Q: What does DFT-r2SCAN give for Na6Si2O7 [P2/c]?
A: The formation energy is -2.39 eV per atom.
Measurements on Na6Si2O7 (phase not stated) find a formation enthalpy of -3632 kJ/mol (298 K).

Q: What does PET-OMAD-S (machine-learned potential) give for rhombohedral InCaI3 [R3m, rhombohedral]?
A: The formation energy is -1.20 eV per atom.

Task: estimate the DFT-PBEsol result for monoclinic Cu3RuCa2O6 [C2/m, monoclinic].
Answer: formation energy -1.52 eV per atom

Q: What does DFT-HSE06 give for triclinic RuZr6O [P-1, triclinic]?
A: The formation energy is -0.90 eV per atom.